First-principles data

GFN1-xTB (tight binding) gives ordered Sn₀.₃₁₂₅Ge₀.₆₈₇₅ (Pm) a mean atomic volume of 26.8 Å3/atom.